Computed values

The band of the Ge-C stretch of CH3 bonded to Ge (mixed with the twist of GeH2 bonded to C and Si; 2 modes per cell) at the reacting site after the step GeH3CH3(g) → GeH2CH3* + H* (at the two atoms of one dimer (bare Si and bare Si)) on clean 2×1-reconstructed Si(001) surface (simulation cell of 2.4 nm²) was studied in r2SCAN+rVV10 (remark: the product may have lower forms), where its mean length of the bonds involved in the stretch equals 1.954 Å, its Cartesian spring constant between the bonded atoms along the internuclear axis equals 12.4 eV/Å² and its share of the assigned vibration in the band equals 46 %.